DFT results

Ac2CaS4 (I-42d) was studied in r2SCAN meta-GGA, where its D_calc equals 5.79 g/cc and its atomisation energy per atom equals 5.48 eV/atom.

Within HSE06 hybrid DFT, GaO6Sc3 (Ia-3) is found to have a V/N of 11.4 Å³/atom.

GeSe4Th5 (I4/m) was studied in r2SCAN meta-GGA, where its computed band gap Eg equals 0.00 eV.

Within r2SCAN+rVV10, against HSE06's band edges, the F interstitial (F(i)) in In7Te10 (R32) is found to have a donor CTL below the CB minimum of 0.83 eV, an EA − EV of 0.89 eV and a distance of the deepest charge transition level from the closer band edge of 0.83 eV.

Hf4Mn2In5 (P2/m) was studied in r2SCAN meta-GGA, where its elastic shear modulus equals 55 GPa and its elastic modulus equals 138 GPa.

Within optB86b-vdW, MgIn2GeN4 (Pmn21) is found to have a formation enthalpy of -0.36 eV/atom.

The (111) surface of BaAg2In2 (Pnma) was studied in r2SCAN meta-GGA, where its E_vac − EF equals 3.10 eV.

Fe4Mg3O24V6 (P-1) was studied in r2SCAN+U, where its formation enthalpy equals -2.32 eV/atom.